1. InGaZnO$_4$ (amorphous, low density, 4.75 g/cm³), In atom (bonded to 5 O; to 6 O without the defect; 2.43 Å from the defect) at an O vacancy (charge +2; the missing O was bonded to 3 In and 1 Ga; nearest metals In at 2.0 Å, Ga at 2.2 Å, In at 2.4 Å, In at 2.8 Å and Zn at 3.5 Å): DFT-r2SCAN (remark: not checked against measurements; a learned potential made the glass; without the cell's charged background, about 0.2 eV higher per unit of positive charge; with the core hole its sign may differ) In 1s binding energy shift in the initial-state approximation, relative to the In mean in the pristine film 0.10 eV, initial-state In 1s core-level binding energy shift relative to the same atom in the defect-free structure 0.31 eV